DFT-r2SCAN gives an N vacancy near the interface of a SiO$_2$ layer on top of Si$_3$N$_4$ (1.8 Å into the amorphous Si3N4 from interface 1, at a site bonded to 3 Si) (remark: one site in one model; a metastable level in HSE06; the defect moves or rebonds away from this site; the same calculation in HSE06 missed its lab check) an E(+1/0) − E$_V$, with E$_V$ of amorphous Si$_3$N$_4$ of 1.76 eV and an E(0/-1) − E$_V$, with E$_V$ of amorphous Si$_3$N$_4$ of 1.73 eV.